Simulation summary

Cr2 Mn1 O8 Ta1(1 0 0) surface (space group Cmmm), 9.5 Å thick film
functional: DFT-LDA
remark: not the ground state
net magnetic moment: 0.66 μB per atom

Br3 Ca1 In1(1 1 0) surface (space group Cmcm), 8.0 Å thick film
functional: optB86b-vdW
ionization potential: 6.08 eV

Cu5 Mo1 (space group R32)
functional: v2-sregTM
density of states within about 0.4 eV of the Fermi level: 0.680 states/eV per atom
spin polarisation near the Fermi level: 12.00 %
largest spin moment on one atom: 0.899 μB

Mg1 Ni1 Pt2 (space group P4/mmm), neutral missing Mg atom, 32 atoms per supercell
functional: hybrid DFT (HSE06)
largest spin moment on one atom: 1.401 μB